Calculated properties

Formula	Case	Theory	Remark	Vertical ionization energy [eV]	Adiabatic ionization energy [eV]	Vertical electron affinity [eV]	Adiabatic electron affinity [eV]	Anion vertical detachment energy [eV]
gaseous Al(allyl)2	name: bis(allyl)aluminium	PBE0-D3(BJ)//ωB97X-D3(BJ)	not checked against measurements	6.71	5.88	0.84	1.18	1.48